Task: estimate the SCAN result for Ni2CuIn (P4/mmm).
Answer: formation energy per atom -0.04 eV per atom

Q: What does r²SCAN give for Sc2ZnAl3 (Pmm2)?
A: The formation energy per atom is -0.51 eV per atom.

Task: estimate the MS-PBEl result for ZrPtSTeSe2 (Cm) (remark: doubtful: it includes the strain energy of another functional's geometry).
Answer: formation energy per atom -0.73 eV per atom

Task: estimate the OFR2 result for Zn2Cd3S3Se2 (R3m) (remark: doubtful: it includes the strain energy of another functional's geometry).
Answer: formation energy per atom -0.71 eV per atom

Q: What does r²SCAN+rVV10 give for Sc2RhNi (P4/mmm)?
A: The formation energy per atom is -0.77 eV per atom.

Q: What does optB86b-vdW give for HfPtS3Se (Cm) (remark: doubtful: it includes the strain energy of another functional's geometry)?
A: The formation energy per atom is -0.97 eV per atom.

Q: What does HSE06 give for V3Re (P4/mmm)?
A: The formation energy per atom is -0.34 eV per atom.

Q: What does HSE06 give for Sc3Rh2Ag (P4/mmm) (remark: doubtful: it includes the strain energy of another functional's geometry)?
A: The formation energy per atom is -0.94 eV per atom.

Q: What does GAM give for Pd3PtGe4 (Pm) (remark: doubtful: it includes the strain energy of another functional's geometry)?
A: The formation energy per atom is -0.31 eV per atom.

Q: What does r²SCAN give for Ag3P (Pmmn)?
A: The formation energy per atom is 0.17 eV per atom.

Q: What does HSE06 give for Ba3SrAsSbBr2 (Pm)?
A: The formation energy per atom is -1.75 eV per atom.

Q: What does PBEsol give for Ba4AsBiO (I4mm)?
A: The formation energy per atom is -1.54 eV per atom.

Q: What does PBEsol give for MnTa2O6 (C2/m)?
A: The formation energy per atom is -2.51 eV per atom.

Q: What does HSE06 give for AgAuHgSiSeTe3 (P1)?
A: The formation energy per atom is -0.19 eV per atom.

Q: What does HSE06 give for Mg2TeH2 (I4/mmm) (remark: doubtful: it includes the strain energy of another functional's geometry)?
A: The formation energy per atom is -0.36 eV per atom.

Task: estimate the vdW-DF-C09 result for BaSrAlTaO6 (F-43m).
Answer: formation energy per atom -3.40 eV per atom